According to transition-state theory on r²SCAN+rVV10, the reaction Ga(CH3)2* → GaCH3* + CH3* (decomposition of an adsorbed fragment; the group's CH3 moves to a surface Si atom that is three or more bonds from its site, and its Ga atom bonds to a surface Si atom that is two bonds from its site) at the two atoms of one dimer (Si-Ga(CH3)2 and Si-CH3) on otherwise adsorbate-free Si(001)-(2×1) (A = 2.36 nm² per surface cell) (remark: this method missed its lab check on barriers; a state with two lone dangling bonds may have a lower, spin-polarized form) has a log10 of the rate constant of crossing the barrier in s⁻¹ (400 °C) of 10.2, a log10 of the rate constant of crossing the barrier in s⁻¹ (600 °C) of 10.5, a log10 of the rate constant of crossing the barrier in s⁻¹ (800 °C) of 10.8 and a log10 of the rate constant of crossing the barrier in s⁻¹ (1000 °C) of 10.9.